r2SCAN run on 4H-SiC, C antisite on the Si site next to a C antisite on the Si site, 4H structure, charge state +2, at the silicon site coordinated by 4 carbon atoms at 1.88 to 1.89 Å (remark: such values missed their lab check; the frozen core may make Si's shifts 10 to 20% too large) finished: initial-state Si 2p binding-energy shift from the perfect crystal (one atom 2.4 Å from the defect's centre, the lower in value of 2 sorts there) = 0.87 eV, initial-state Si 2p binding-energy shift from the perfect crystal (one atom 2.4 Å from the defect's centre, the higher in value of 2 sorts there) = 0.93 eV, initial-state Si 2p binding-energy shift from the perfect crystal (one atom 3.8 Å from the defect's centre) = 0.90 eV, initial-state Si 2p binding-energy shift from the perfect crystal (one atom 3.9 Å from the defect's centre) = 0.87 eV, initial-state Si 2p binding-energy shift from the perfect crystal (mean over 2 atoms 4.1 Å from the defect's centre) = 0.59 eV, initial-state Si 2p binding-energy shift from the perfect crystal (one atom 4.4 Å from the defect's centre) = 0.87 eV